Calculated properties

With DFT (LDA), we obtain for GeInSbTe4 (I-4m2) (remark: doubtful) a density of states within about 0.2 eV of the Fermi energy of 0.331 states/eV per atom.
Calculations on tetragonal CuO (copper monoxide) (P42/mmc, tetragonal) (under uniaxial strain of +2% in the [100] direction) with DFT-PBE yield a density of states within about 0.2 eV of the Fermi energy of 0.557 states/eV per atom, an average Fermi velocity of 2.956 10⁵ m/s, an E_strain of 1.976 meV per atom and an applied uniaxial stress (σ > 0 for tension) of 2.909 GPa.
Calculations on rhombohedral CHfNTi (R3m, rhombohedral) with DFT-PBE yield a density of states within about 0.2 eV of the Fermi energy of 0.294 states/eV per atom and an average Fermi velocity of 6.708 10⁵ m/s.
With DFT-PBE, we obtain for Zr3P2S3 (P-62m) (-1.5% uniaxial strain along [0001]) a density of states within about 0.2 eV of the Fermi energy of 0.187 states/eV per atom, an E_strain of 1.867 meV per atom and an applied uniaxial stress (σ > 0 for tension) of -1.933 GPa.
With vdW-DF-cx, we obtain for B1 zirconium(III) nitride a density of states within about 0.2 eV of the Fermi energy of 0.326 states/eV per atom and an average Fermi velocity of 10.44 10⁵ m/s.
Calculations on Ta2NbN3 (Cm) (-1% biaxial strain in the (001) plane) with DFT-PBE yield a density of states within about 0.2 eV of the Fermi energy of 0.048 states/eV per atom, an E_strain of 4.965 meV per atom and an average in-plane stress (σ_xx + σ_yy)/2 (tensile > 0) of -7.358 GPa.
With r2SCAN+rVV10, we obtain for monoclinic Se4WZr (P2/m, monoclinic) a density of states within about 0.2 eV of the Fermi energy of 0.539 states/eV per atom.
Calculations on orthorhombic Co3Rh (Cmmm, orthorhombic) ((010) plane strained biaxially by +0.8%) with DFT-PBEsol yield a density of states within about 0.2 eV of the Fermi energy of 1.325 states/eV per atom, a DOS spin polarization near E_F of -57.62 % and a maximum spin magnetic moment on a single atom of 1.905 μB.
Calculations on monoclinic C5Nb4Ta (C2/m, monoclinic) with DFT-PBEsol yield a density of states within about 0.2 eV of the Fermi energy of 0.347 states/eV per atom.
Calculations on trigonal Ge5SiSn2 (P3m1, trigonal) with PBE+D3(BJ) yield a density of states within about 0.2 eV of the Fermi energy of 0.105 states/eV per atom.
Calculations on FeB-type HfSi (Pnma) (+1% uniaxial strain along [100]) with DFT-PBEsol yield a density of states within about 0.2 eV of the Fermi energy of 0.231 states/eV per atom, an E_strain of 0.937 meV per atom and an applied uniaxial stress (σ > 0 for tension) of 1.823 GPa.
With RPBE, we obtain for cubic NiSi2 (nickel disilicide) (Fm-3m, cubic) (under uniaxial strain of +1.2% in the [001] direction) a density of states within about 0.2 eV of the Fermi energy of 0.308 states/eV per atom, an average Fermi velocity of 6.874 10⁵ m/s, an E_strain of 0.421 meV per atom and an applied uniaxial stress (σ > 0 for tension) of 0.672 GPa.